Simulation summary

Q: What does r²SCAN give for Hg substituting for Zn in MgCdZn2S4 (space group I-42m) (1 in 8)?
A: The lattice constant a is 5.593 Å, the lattice constant c is 11.29 Å, the mean distance from the doped site to its 4 nearest neighbours is 2.544 Å and the change in volume per atom is 1.766 %.

Q: What does r²SCAN give for a neutral Pd-on-vanadium antisite in VPd4Cu3 (space group Pmma) (32-atom cell)?
A: The mean outward shift of the defect site's first shell of neighbours is 0.031 Å and the largest shift of a host atom is 0.092 Å.

Task: estimate the r²SCAN result for a Ge dopant on an Al site (site 1 of 3) in InAl5 (space group P4/mmm) (1 in 20).
Answer: substitution energy 0.51 eV

Q: What does HSE06 give for a neutral vacancy on the Se sublattice in Nb4GaTe6Se2 (space group Imm2) (26-atom cell) (remark: doubtful: the average over energy may be far from the value at the Fermi level itself, and can even change the other way)?
A: The density of states within about 0.4 eV of the Fermi level is 0.267 states/eV per atom.

Task: estimate the HSE06 result for a neutral Ga vacancy (6-fold site) in Ni6ZnGa8 (space group R-3) (30-atom cell, from the pure elements) (remark: doubtful: it includes the strain energy of another functional's geometry).
Answer: formation energy 2.48 eV

Task: estimate the PBEsol result for a Ti dopant on a W site in monoclinic magnesium tungsten oxide (1 in 8).
Answer: net spin moment of the cell 2 μB and largest spin moment on one atom 0.507 μB

Q: What does TM give for a Cl dopant on an O site in La3GaO (space group Pm-3m) (1 in 8) (remark: doubtful: it includes the strain energy of another functional's geometry)?
A: The substitution energy is 4.42 eV.

Q: What does PET-OMat-S (machine-learned potential) give for Mn3Fe6Co2Ni4 (space group P-1)?
A: The volume is 10.8 Å³/atom.

Q: What does rVV10 give for W2Mo3S4Se6 (space group Cm) (remark: doubtful)?
A: The electron effective mass is 0.72 m_e.

Task: estimate the r²SCAN result for Ga substituting for Sn (site 2 of 3) in VSn3S6Se2 (space group P2/m) (1 in 6).
Answer: density of states within about 0.4 eV of the Fermi level 0.311 states/eV per atom, spin polarisation near the Fermi level 50.49 %, net spin moment of the cell 1.259 μB and largest spin moment on one atom 1.040 μB

Task: estimate the r²SCAN result for Te substituting for Se (next to 3 Cd and 3 Mg) in MgCd2SSe2 (space group P3m1) (1 in 18).
Answer: substitution energy 0.99 eV

Q: What does SevenNet-0 (machine-learned potential) give for MgHgSi2As4 (space group Ama2)?
A: The bulk modulus is 52 GPa.

Task: estimate the PBEsol result for Y4CSb2 (space group Fmmm).
Answer: volume 24.8 Å³/atom

Q: What does LDA give for a (100)-oriented RuNiCuAl2 surface (space group I4mm) (8.9 Å film) (remark: doubtful: it includes the strain energy of another functional's geometry)?
A: The surface energy is 2.62 J/m2.

Q: What does PBEsol give for a neutral vacancy on the Sr sublattice in SrMgAgAl2 (space group Imm2) (25-atom cell, from the pure elements)?
A: The formation energy is 3.21 eV.

Task: estimate the r²SCAN result for a neutral Ti-on-Ta antisite in Hf2TiTaN (space group P4/mmm) (30-atom cell, from the pure elements).
Answer: formation energy -0.11 eV

Q: What does r2SCAN+SOC give for a (311)-oriented fcc iridium surface (13.9 Å film)?
A: The work function is 5.30 eV.
Experimentally, Ir (fcc, Fm-3m) has a work function of 5.27 eV.

Task: estimate the r²SCAN result for a Rh dopant on a Co site (11-fold site) in FeCo2Ge2 (space group Pmma) (1 in 12).
Answer: substitution energy -0.47 eV

Task: estimate the r2SCAN+rVV10 result for a (11-20)-oriented NiAgCu4Al2 surface (space group R3m) (10.3 Å film) (remark: doubtful: it includes the strain energy of another functional's geometry).
Answer: surface energy 1.72 J/m2

Q: What does rev-vdW-DF2 give for Mo3WO8F8 (space group Imm2)?
A: The volume is 13.1 Å³/atom.

Q: What does HSE12s give for a neutral B interstitial defect in Zr2PdGe2 (space group P4/mbm) (30-atom cell)?
A: The density of states within about 0.4 eV of the Fermi level is 0.304 states/eV per atom.

Task: estimate the HSE06 result for the (10-11) surface of WN2 (space group P6422) (11.9 Å film).
Answer: calculated smallest direct gap 0.565 eV

Q: What does HISS give for the (100) surface of FePd2Ni6 (space group C2/m) (10.2 Å film) (remark: doubtful: the run may have ended in a false, metastable or unconverged electronic or spin state)?
A: The work function is 4.28 eV.

Task: estimate the PBEsol result for RhPtGe (space group F-43m).
Answer: bulk modulus 210 GPa